- Cu₃S₂ (R32): DFT-PBEsol free-carrier plasma energy averaged over all directions 2.750 eV, ωp (basal plane) 2.830 eV, Drude ħω_p (c-axis component) 2.583 eV, direction-averaged ρλ 11.26 10⁻¹⁶ Ω m², ab-plane ρ × λ 11.02 10⁻¹⁶ Ω m², ρλ along the c-axis 11.76 10⁻¹⁶ Ω m²
- ordered GaTe₀.₅Se₀.₅ (R3̄m), shear strain of +4.5% between the [112̄0] and [11̄00] directions: DFT-PBEsol (remark: doubtful: the differences between the cells may be largely numerical noise or rounding) free-carrier plasma energy averaged over all directions 7.351 eV, direction-averaged ρλ 10.05 10⁻¹⁶ Ω m²
- ZrVRu2 (P4/mmm): DFT-r2SCAN (remark: doubtful) free-carrier plasma energy averaged over all directions 4.307 eV, ωp (basal plane) 4.205 eV, Drude ħω_p (c-axis component) 4.504 eV
- ZnIn₃ (Pm3̄m): DFT-r2SCAN free-carrier plasma energy averaged over all directions 10.59 eV, direction-averaged ρλ 7.378 10⁻¹⁶ Ω m²
- Sn2Te2SeS (Pm): DFT-PBEsol (remark: doubtful: two programs disagree under PBEsol) free-carrier plasma energy averaged over all directions 2.764 eV
- CuLaAs₂ (R3̄m): DFT-PBEsol free-carrier plasma energy averaged over all directions 4.749 eV, ωp (basal plane) 5.364 eV, Drude ħω_p (c-axis component) 3.183 eV, direction-averaged ρλ 14.44 10⁻¹⁶ Ω m², ab-plane ρ × λ 11.50 10⁻¹⁶ Ω m², ρλ along the c-axis 29.64 10⁻¹⁶ Ω m²
- Y₂LaNO₂ (P3̄m1), at the lattice parameters of LaSc₂NO₂: DFT-r2SCAN free-carrier plasma energy averaged over all directions 4.747 eV, ωp (basal plane) 5.024 eV, Drude ħω_p (c-axis component) 4.138 eV, direction-averaged ρλ 17.07 10⁻¹⁶ Ω m², ab-plane ρ × λ 15.18 10⁻¹⁶ Ω m², ρλ along the c-axis 22.75 10⁻¹⁶ Ω m²
- Y₂Cu₂GeSn (P3m1): DFT-PBEsol (remark: doubtful) free-carrier plasma energy averaged over all directions 2.088 eV, Drude ħω_p (c-axis component) 1.303 eV, ρλ along the c-axis 122.6 10⁻¹⁶ Ω m²
- Cu₂NbTi₃ (P4/mmm): DFT-PBEsol free-carrier plasma energy averaged over all directions 4.232 eV, ωp (basal plane) 4.563 eV, Drude ħω_p (c-axis component) 3.477 eV, direction-averaged ρλ 7.800 10⁻¹⁶ Ω m², ab-plane ρ × λ 6.406 10⁻¹⁶ Ω m², ρλ along the c-axis 13.81 10⁻¹⁶ Ω m²
- InZn₂Lu (Fm3̄m): DFT-r2SCAN (remark: doubtful) free-carrier plasma energy averaged over all directions 4.150 eV
- InSc₃O (Pm3̄m): DFT-PBEsol free-carrier plasma energy averaged over all directions 3.496 eV, direction-averaged ρλ 14.51 10⁻¹⁶ Ω m², Poisson's ratio (Hill) 0.233, vL (polycrystal) 6.228 km/s, speed of sound (shear waves, polycrystal) 3.676 km/s, ΘD (elastic) 472.0 K
- SnScLa₂N (P4/mmm): DFT-r2SCAN free-carrier plasma energy averaged over all directions 3.211 eV, ωp (basal plane) 2.977 eV, Drude ħω_p (c-axis component) 3.635 eV, direction-averaged ρλ 15.72 10⁻¹⁶ Ω m², ab-plane ρ × λ 16.54 10⁻¹⁶ Ω m², ρλ along the c-axis 14.29 10⁻¹⁶ Ω m²
- Pt₂CaSiGe (I4mm): DFT-PBEsol free-carrier plasma energy averaged over all directions 5.238 eV, ωp (basal plane) 5.399 eV, Drude ħω_p (c-axis component) 4.901 eV, direction-averaged ρλ 11.38 10⁻¹⁶ Ω m², ab-plane ρ × λ 10.16 10⁻¹⁶ Ω m², ρλ along the c-axis 14.97 10⁻¹⁶ Ω m²
- In₃Ge (I4/mmm): DFT-PBEsol free-carrier plasma energy averaged over all directions 9.727 eV, ωp (basal plane) 9.426 eV, Drude ħω_p (c-axis component) 10.30 eV, direction-averaged ρλ 6.982 10⁻¹⁶ Ω m², ab-plane ρ × λ 7.300 10⁻¹⁶ Ω m², ρλ along the c-axis 6.422 10⁻¹⁶ Ω m²
- Cu₄AgCa (F4̄3m): DFT-PBEsol free-carrier plasma energy averaged over all directions 5.212 eV, direction-averaged ρλ 11.60 10⁻¹⁶ Ω m², Poisson's ratio (Hill) 0.343, vL (polycrystal) 4.497 km/s, speed of sound (shear waves, polycrystal) 2.198 km/s, ΘD (elastic) 300.6 K
- AuPd2Sn2Sb (R-3m), on the lattice of AuIn2Sn2Sb: DFT-r2SCAN free-carrier plasma energy averaged over all directions 4.492 eV, ωp (basal plane) 4.892 eV, Drude ħω_p (c-axis component) 3.559 eV, direction-averaged ρλ 17.78 10⁻¹⁶ Ω m², ab-plane ρ × λ 16.55 10⁻¹⁶ Ω m², ρλ along the c-axis 20.89 10⁻¹⁶ Ω m²
- Pt₃Cu₂ (P3̄m1): DFT-PBEsol free-carrier plasma energy averaged over all directions 5.315 eV, ωp (basal plane) 5.040 eV, Drude ħω_p (c-axis component) 5.826 eV, direction-averaged ρλ 7.293 10⁻¹⁶ Ω m², ab-plane ρ × λ 8.305 10⁻¹⁶ Ω m², ρλ along the c-axis 5.864 10⁻¹⁶ Ω m²
- MgHfRuPt (F-43m): DFT-r2SCAN (remark: doubtful) free-carrier plasma energy averaged over all directions 2.091 eV
- CuIr₂Y₃ (P4/mmm): DFT-PBEsol free-carrier plasma energy averaged over all directions 4.519 eV, ωp (basal plane) 4.646 eV, Drude ħω_p (c-axis component) 4.255 eV, direction-averaged ρλ 13.37 10⁻¹⁶ Ω m², ab-plane ρ × λ 11.83 10⁻¹⁶ Ω m², ρλ along the c-axis 18.08 10⁻¹⁶ Ω m²
- Y₃CuN (Pm3̄m): DFT-r2SCAN free-carrier plasma energy averaged over all directions 2.885 eV, direction-averaged ρλ 12.91 10⁻¹⁶ Ω m², Poisson's ratio (Hill) 0.321, vL (polycrystal) 5.008 km/s, speed of sound (shear waves, polycrystal) 2.574 km/s, ΘD (elastic) 309.9 K
- NbTiGe (Pmm2): DFT-r2SCAN (remark: doubtful) free-carrier plasma energy averaged over all directions 3.389 eV
- Ni₂LaAlAs₂ (P3̄m1): DFT-r2SCAN (remark: doubtful: two programs disagree under PBEsol) free-carrier plasma energy averaged over all directions 1.579 eV
- InCu₄Pd (F4̄3m): DFT-PBEsol free-carrier plasma energy averaged over all directions 5.077 eV, direction-averaged ρλ 13.62 10⁻¹⁶ Ω m², Poisson's ratio (Hill) 0.360, vL (polycrystal) 4.654 km/s, speed of sound (shear waves, polycrystal) 2.177 km/s, ΘD (elastic) 307.9 K
- AlLa₃O (Pm3̄m): DFT-r2SCAN free-carrier plasma energy averaged over all directions 3.857 eV, direction-averaged ρλ 18.78 10⁻¹⁶ Ω m²
- PtTiGe (P6₃mc): DFT-PBEsol (remark: doubtful) free-carrier plasma energy averaged over all directions 2.187 eV, Drude ħω_p (c-axis component) 1.774 eV
- PdGaIn4 (P4/mmm): DFT-PBEsol free-carrier plasma energy averaged over all directions 6.489 eV, ωp (basal plane) 6.535 eV, Drude ħω_p (c-axis component) 6.395 eV, direction-averaged ρλ 12.47 10⁻¹⁶ Ω m², ab-plane ρ × λ 12.32 10⁻¹⁶ Ω m², ρλ along the c-axis 12.78 10⁻¹⁶ Ω m²
- RhRuZrSc (P4mm): DFT-r2SCAN free-carrier plasma energy averaged over all directions 3.581 eV, ωp (basal plane) 3.845 eV, direction-averaged ρλ 21.13 10⁻¹⁶ Ω m², ab-plane ρ × λ 17.66 10⁻¹⁶ Ω m², ρλ along the c-axis 34.81 10⁻¹⁶ Ω m²
- Hf₂Ge (I4/mcm), uniaxial strain ∥ [100]: +1.5%: DFT-r2SCAN free-carrier plasma energy averaged over all directions 3.734 eV, direction-averaged ρλ 19.78 10⁻¹⁶ Ω m², strain-induced change in total energy 3.048 meV per atom, uniaxial normal stress (compression negative) 3.380 GPa
- GaMg (Cmmm): r2SCAN+D3(BJ) (remark: doubtful) free-carrier plasma energy averaged over all directions 8.277 eV, direction-averaged ρλ 9.932 10⁻¹⁶ Ω m²
- VAu2 (Immm): DFT-PBEsol (remark: not the ground state) free-carrier plasma energy averaged over all directions 3.575 eV, direction-averaged ρλ 12.11 10⁻¹⁶ Ω m², Poisson's ratio (Hill) 0.379, vL (polycrystal) 3.871 km/s, speed of sound (shear waves, polycrystal) 1.707 km/s, ΘD (elastic) 228.1 K